{"formula": "free-standing ZrO2(111) (cubic P-43m parent phase, thickness of 5 cation layers)", "case": "2 × (O → 2 F) per face per cell, cell area 45 Å²", "xc": "r²SCAN+rVV10", "remark": "not checked against measurements; the film left that phase as it relaxed, and what it became depends on the search", "interlayer separation Δz between cation planes 1 and 2 (plane 1 at the surface, two-face average) [Å]": 3.063, "interlayer separation Δz between cation planes 2 and 3 (plane 1 at the surface, two-face average) [Å]": 3.015}
{"formula": "isolated slab with 2 metal-atom layers built from bulk P42/nmc HfO2 in the (101) orientation", "case": "orientation given for a 3.6 × 3.6 × 5.2 Å bulk cell, uncapped film at its equilibrium in-plane lattice constants, areas referred to the as-cut film", "xc": "r²SCAN+rVV10", "remark": "not checked against measurements; the film left that phase as it relaxed, and what it became depends on the search", "interlayer separation Δz between cation planes 1 and 2 (plane 1 at the surface, two-face average) [Å]": 3.051}
{"formula": "free-standing Hf0.5Zr0.5O2 slab (parent phase: polar orthorhombic Pca21, orientation: (010), cation layers: 6)", "case": "polar axis along c, alternating Hf and Zr planes, 4 H2O adsorbed per 27 Å² surface cell on each side", "xc": "r²SCAN+rVV10", "remark": "not checked against measurements", "interlayer separation Δz between cation planes 1 and 2 (plane 1 at the surface, two-face average) [Å]": 2.323, "interlayer separation Δz between cation planes 2 and 3 (plane 1 at the surface, two-face average) [Å]": 2.697, "interlayer separation Δz between cation planes 3 and 4 (plane 1 at the surface, two-face average) [Å]": 2.341}